Calculated properties

compound, symmetry, method, formation energy [eV per atom]
Pb3In4GeTe4, Cm, r2SCAN+rVV10, -0.17